Calculated properties

Ba5PbBi6O17F [P1], element: O, temperature: 1200, vacancies: 2 by PET-MAD corrected by r2SCAN, by classical dynamics → log10 of the O tracer diffusion coefficient (or its upper bound) at 1200 K with 2% O vacancies, from MD with a DFT-corrected potential -6.20 cm²/s, log₁₀ of the 1200 K O ionic conductivity σ (O vacancy fraction 2%, may be an upper limit) -0.75 log₁₀ of S/cm, E_a for O diffusion (2% O-site vacancies, DFT-corrected MLIP-MD) 0.54 eV
Na2LaNiAl21O35 [P-1] by r²SCAN → density 3.73 g/cm3, energy relative to competing phases 37 meV per atom, cohesive energy of the solid 6.25 eV/atom
(10-12)-oriented Y2HfN3 surface [P-3m1] by r²SCAN (remark: on (10−12), with the saddle 0.26 eV below the gas) → kinetic barrier to dissociative adsorption of NH3 gas with the r2SCAN meta-GGA 0.00 eV
Cs2Ge2Se5 [P-43m] by r2SCAN+rVV10 → E_form -0.80 eV/atom
K3Rh9In3Sn8 [R-3m] by r2SCAN+rVV10 → elongation of the equilibrium crystal habit 1, flatness of the equilibrium crystal shape 5.19, area fraction of the dominant facet family in the Wulff shape 73 %, average surface energy γ_avg of the Wulff particle 0.37 J/m²
CdGa2SiAs4 [I-42m] by r²SCAN → E_form -0.32 eV/atom
antiperovskite Ni3CdN by r²SCAN → modulus of rigidity (G) 74 GPa, Young's modulus 198 GPa
Ag6Re2O8TeSe [P2_1] by r²SCAN → density 6.23 g/cm3, energy relative to competing phases 46 meV per atom
KLa4Pd15 [P4/mmm] by r²SCAN → E_form -0.60 eV/atom
CaGdO2 [R-3m], (0001) surface by r²SCAN → work function Φ 3.50 eV
BeGeAs2 [I-42d], interstitial H by r2SCAN, against HSE06's band edges → donor depth below E_c 0.34 eV, acceptor ionisation energy (E_A − E_V) 0.95 eV, deepest defect transition level, from the nearer of the VBM and CBM 0.34 eV, H⁺ interstitial formation energy at the top of the valence band (chemical potential from H2 gas) 1.48 eV
CuTa16Mo7O48 [P1] by r2SCAN+U → density 8.52 g/cm3, energy relative to competing phases 141 meV per atom
(10-2)-oriented BeZnGa2As2Te2 surface [P2] by r²SCAN → specific surface energy 0.53 J/m²
Ta35WN18 [Cm], (11-2) surface by GGA-PBEsol → specific surface energy 3.27 J/m²
YOsIr [R-3m], (01-12) surface by r²SCAN → specific surface energy 2.26 J/m²
CuCo3Si4O10Cl3 [Cm] by r2SCAN+U+rVV10 (remark: the magnetic order is undecided) → maximum local magnetic moment 2.58 μ_B, saturation magnetization 0.37 T, min(E_non-FM) − E_FM 0.0 meV per magnetic atom
W2NiRu [Cmcm], (001) surface, no spin by r²SCAN → work function Φ 4.95 eV
V7O8 [I-42m] by r²SCAN → modulus of rigidity (G) 70 GPa, Young's modulus 184 GPa
HfPt2CdAs2 [I-42d] by HSE → theoretical electronic band gap 0.00 eV
V5As2Se2 [C2/m] by r²SCAN → mean atomic volume 16.6 Å³ per atom
Na4Li2(O2)(SO4)2 [I4/mmm] by derived from HSE06, and from the study of self-trapping (r2SCAN, with the carrier's self-interaction removed) → theoretical E_g − STH level depth 1.90 eV
Fe2CoNiPt2 [Fdd2] by r²SCAN → bulk elastic modulus 206 GPa
CoMn2Rh3O8 [R-3m] by r²SCAN → theoretical electronic band gap 1.06 eV
Dy8Si8O27 [P2/m] by HSE (remark: 4f levels left out) → theoretical electronic band gap 5.34 eV
Ca4NiHf3O12 [P-1] by r²SCAN → density 6.53 g/cm3, energy relative to competing phases 48 meV per atom, cohesive energy of the solid 6.48 eV/atom
Ti4Ge2N3 [P-3m1] by r²SCAN → density 5.94 g/cm3, energy relative to competing phases 87 meV per atom, cohesive energy of the solid 5.90 eV/atom, density of states at the Fermi level 0.32 per eV per atom
Ho6Ir5 [Immm] by r²SCAN → modulus of rigidity (G) 51 GPa, Young's modulus 134 GPa
(10-10)-oriented AuRhS2 surface [P6_3/mmc] by r2SCAN+rVV10 → VBM depth below vacuum 5.61 eV
NbSiSe3 [R-3], scheme: MBD-FI, parts: layers by HSE06+TS (on r2SCAN+rVV10's structures) → interlayer binding energy at the HSE06+TS level 25.4 meV Å⁻²
Ba2Sr2NiFeMo2O12 [R-3m] by r²SCAN → maximum local magnetic moment 3.71 μ_B, saturation magnetization 0.09 T, absolute DOS spin polarization at E_F 100 %, min(E_non-FM) − E_FM -35 meV per magnetic atom
MgHf4MoN6 [C2/m] by r²SCAN (remark: the magnetic order is undecided) → maximum local magnetic moment 0.13 μ_B, saturation magnetization 0.01 T, absolute DOS spin polarization at E_F 50 %, min(E_non-FM) − E_FM -0.3 meV per magnetic atom
(10-14)-oriented ScInTe2 surface [R-3m] by r²SCAN → specific surface energy 0.27 J/m²